- the gas-phase dissociative ionization e⁻ + HfClBr2 → HfClBr + Br⁺ + 2 e⁻: B2GP-PLYP-D3(BJ)//ωB97X-D3(BJ) (remark: not checked against measurements) thermochemical threshold energy at 0 K 16.23 eV